Within DFT-PBEsol, the band of the Ge-H stretch of GeH bonded to Ge and two Si (one mode per cell) at the reacting site after the step O-H* + SiMe3(NMe2) → O-SiMe3* + HNMe2 on Si0.5Ge0.5(100) with OH at each dimer's Si site and H at its Ge site, arranged on alternate sides of the dimer row (cell area 1.2 nm²) (remark: one random arrangement of the alloy; the product may have lower forms) is found to have an average bond length for the stretching mode of 1.551 angstrom.

the first transition state in the aqueous cleavage of the Si-Si bond of SiH(SiH3)F-SiH3 (a cluster model of silicon) by water (helped by NH3) (3 further explicit waters, etchant at 1 mol/L, associative path; at this point: Si-O forms and H transfer) was studied in B3LYP-D4/C-PCM, where its d(Si–Si) for the bond to the leaving group equals 2.355 angstrom, its magnitude of the unstable-mode frequency equals 775 cm-1, its Si-O distance (forming bond) equals 1.970 angstrom and its ∠(incoming group···central atom–leaving group) equals 93 °.

the formation of GeH3(ONH2) and H2 from NH2OH and GeH4 in aqueous solution (purely implicit solvation in pure water, undissociated molecules at 1 M) was studied in ωB97M-V/SMD//B3LYP-D4 (remark: checked against only a few measurements), where its G(products) − G(reactants) at 25 °C equals 9.2 kJ mol⁻¹ and its electronic reaction energy ΔE equals 12.0 kJ mol⁻¹.

Within DFT (r2SCAN), P-4m2 Si3Ge with 7.5×10²⁰ S atoms/cm³ occupying 2.08% of the Si positions (ordered alloy, periodic neutral dopants, site beside 2 Si and 2 Ge, undoped r2SCAN lattice, site symmetry mm2, no SOC) (remark: not checked against measurements; another form is close in energy, and other methods may prefer it; its carriers are neither clearly free nor bound) is found to have a Γ→Z conduction valley energy at fraction 0.33 relative to the conduction band edge (undoped host) of 0.189 eV.

The (Cd_Ga–Zn_Ga) defect complex in zinc-blende gallium(III) phosphide (charge -1, spin 1/2, about Cs symmetry, nucleus: Ga with 4 P at 2.31 to 2.37 Å, 2.31 Å from the atom with the most spin, mean of 2 alike) was studied in hybrid DFT (HSE06), where its site spin magnetisation (Voronoi-cell integration) equals -0.001 electrons, its site-projected net spin of s character (PAW sphere) equals -0.003 electrons, its p-orbital spin population in the atom's PAW sphere equals -0.007 electrons and its N_d↑ − N_d↓ in the atom's PAW sphere equals 0.008 electrons.

Within HSE06 on r2SCAN geometries, an O atom (neighbours Ga at 1.79 Å (which has 4 O), Ga at 1.89 Å (3 O), Ga at 2.00 Å (5 O); 2.77 Å from the defect) at an O vacancy with one H 3.0 Å away (charge +1; as H on metal; the missing O was bonded to 2 In and 2 Ga; the metals nearest to the vacant site are In at 2.2 Å, Ga at 2.4 Å, Ga at 2.4 Å, In at 2.8 Å and Ga at 3.4 Å) in amorphous In-Ga oxide (In:Ga = 1:1) (remark: such values missed their lab check; a learned potential made the glass) is found to have a C_Q(¹⁷O) of 6.21 MHz and a quadrupolar asymmetry of 0.64.

An O atom (bonded to 1 In and 3 Ga; 3.38 Å from the defect) at an O vacancy with one H 2.3 Å away (charge -1; as H on metal; the missing O was bonded to 1 In, 2 Ga and 1 Zn; the metals nearest to the vacant site are Ga at 1.6 Å, In at 1.7 Å, Ga at 2.5 Å, Zn at 2.6 Å and In at 3.7 Å) in amorphous In-Ga-Zn-O (In:Ga:Zn = 1:2:1) was studied in DFT (r2SCAN) (remark: not checked against measurements; a learned potential made the glass; metals trap two of the electrons, and in HSE06 such forms are almost never as stable as charge +1; without the cell's charged background, about 0.2 eV higher per unit of positive charge; with the core hole its sign may differ), where its initial-state contribution to the O 1s binding energy shift from the average over O atoms in the defect-free film equals 0.29 eV and its initial-state O 1s core-level shift (CLS) from the same atom's binding energy in the pristine structure equals -0.24 eV.

inward O diffusion at Ru(10-10) (most weakly bound atom of a 14.4 atoms/nm² O adlayer (10 per cell), the rest remaining adsorbed, from its most stable subsurface site within 2.15 Å of the surface to its most stable site at a depth of 2.15–4.3 Å) was studied in r2SCAN+rVV10 + harmonic transition-state theory on rescaled rev-vdW-DF2 geometries and vibrations (remark: not checked against measurements), where its rate constant at 200 °C expressed as log₁₀(k/s⁻¹) equals -11.5, its rate constant at 300 °C expressed as log₁₀(k/s⁻¹) equals -7.2 and its rate constant at 400 °C expressed as log₁₀(k/s⁻¹) equals -4.2.

Within hybrid DFT (HSE06), an N dangling bond + H, backed by two Si, near the interface of Si3N4 on polar GaN faces (2.5 Å from the N-face GaN (000-1) interface (interface 2) into the amorphous Si3N4) (remark: one site in one model; a lower structure may be missing; not checked against measurements) is found to have a passivation reaction energy relative to H2 molecules, with the Fermi level at GaN midgap (negative if exothermic) of -1.62 eV.

The reaction N-SiH2(NHtBu)* + NH2 → N-SiH2(NH2)* + NHtBu (ligand's substitution by a radical; following N-H* + SiH2(NHtBu)2 → N-SiH2(NHtBu)* + tBuNH2; the grafted Si is bonded to one NH of the surface) on β-Si3N4(0001) surface with 6.0 NH2/nm² and 6.0 NH/nm² (1.50 nm² surface cell) was studied in RPBE//r2SCAN+rVV10 (remark: not checked against measurements), where its overall reaction energy, from separated reactants to separated products equals -0.62 eV, its energy of reaction from isolated reactants to adsorbed products, before any product desorbs equals -0.29 eV and its product desorption energy equals -0.33 eV.

Ordered Mn-for-Ti substitution (1 per 8 Ti sites) in titanium mononitride (TiN) [Fm-3m] (neutral Ti7MnN8 cell of symmetry Fm-3m, in tension along [100], other stresses relaxed) was studied in DFT (r2SCAN), where its tensile Cauchy stress σ at a strain of 15% equals 30.6 GPa, its tensile Cauchy stress σ at a strain of 17.5% equals 30.4 GPa and its tensile Cauchy stress σ at a strain of 20% equals 29.4 GPa.

The point defect Vac_N in h-boron nitride (μ_tot(q = 0) = 1 μB, μ_tot(q = -1) = 0 μB) was studied in DD-r2SCAN + one-dimensional multiphonon theory with HSE06 coupling (remark: such values missed their lab check badly, and real capture can be far faster), where its direct multiphonon-emission cross section for conduction-band electron capture at 300 K, q = 0 equals 7.8e-18 cm².